## delafossite AgInO2 [R-3m], (01-15) surface
DFT-r2SCAN results
surface energy: 1.01 J m-2

## In4PbBi3 [I4/mcm], (213) surface
r²SCAN+rVV10 results
surface energy: 0.49 J m-2

## Sc2AgTl [Fm-3m], (110) surface
r²SCAN+rVV10 results
surface energy: 1.32 J m-2

## NaSn$_{2}$As$_{2}$ [R$\bar{3}$m, no. 166], (01$\bar{1}$8) facet
r²SCAN+rVV10 results
surface energy: 0.60 J m-2

## Hf4SiN2 [Cmcm], (130) surface
DFT-r2SCAN results
surface energy: 1.63 J m-2

## Sc$_{3}$Pd$_{2}$In$_{3}$ [P$\bar{6}$2m, no. 189], (11$\bar{2}$0) facet
DFT-r2SCAN results
surface energy: 1.30 J m-2

## Na$_{2}$Ga$_{2}$Ge [Cmcm, no. 63], (010) facet
DFT-r2SCAN results
surface energy: 0.30 J m-2

## NiP$_{2}$O$_{6}$ [C2/c, no. 15], (100) facet
r²SCAN+U results
surface energy: 0.91 J m-2

## HfCoAl$_{2}$ [Cmcm, no. 63], (041) facet, no spin
DFT-r2SCAN results
surface energy: 2.15 J m-2

## Ca2BiO4 [Pbam], (221) surface
DFT-r2SCAN results
remark: perhaps lowered by a distortion
surface energy: 0.66 J m-2

## Sc$_{4}$CSb$_{2}$ [I4/mmm, no. 139], (001) facet
DFT-PBEsol results
surface energy: 0.63 J m-2

## TiSCl [Pmmn], (012) surface
r²SCAN+rVV10 results
surface energy: 0.30 J m-2

## Ba$_{4}$Bi$_{3}$ [I$\bar{4}$3d, no. 220], (310) facet
r²SCAN+rVV10 results
surface energy: 0.57 J m-2

## PbLa$_{2}$Te$_{4}$ [I$\bar{4}$2d, no. 122], (112) facet
DFT-r2SCAN results
surface energy: 0.37 J m-2

## Ca$_{2}$Pd$_{2}$In [C2/c, no. 15], (111) facet
DFT-r2SCAN results
surface energy: 0.97 J m-2

## Cu$_{2}$GeSeS$_{2}$ [Imm2, no. 44], (011) facet
DFT-r2SCAN results
surface energy: 0.41 J m-2

## MgGa$_{2}$SnN$_{4}$ [I$\bar{4}$2m, no. 121], (111) facet
DFT-r2SCAN results
remark: may be polar
surface energy: 1.90 J m-2

## Pt$_{6}$Si$_{5}$ [P2$_{1}$/m, no. 11], (10$\bar{1}$) facet
DFT-r2SCAN results
surface energy: 1.67 J m-2

## wurtzite-stannite Cu$_{2}$ZnSiS$_{4}$, (120) facet
DFT-r2SCAN results
surface energy: 0.33 J m-2

## BaY2O2 [I4/mmm], (105) surface
r²SCAN+rVV10 results
surface energy: 0.78 J m-2

## YMg4Pd [Pmma], (012) surface
DFT-r2SCAN results
surface energy: 1.06 J m-2

## TlTeSe$_{2}$ [P$\bar{1}$, no. 2], (101) facet
r²SCAN+rVV10 results
remark: perhaps lowered by a distortion
surface energy: 0.25 J m-2

## Sm$_{2}$Si$_{2}$O$_{7}$ [P2$_{1}$/c, no. 14], (001) facet
DFT-r2SCAN results
surface energy: 0.93 J m-2

## YCuSb$_{2}$ [P4/nmm, no. 129], (101) facet
DFT-PBEsol results
surface energy: 0.87 J m-2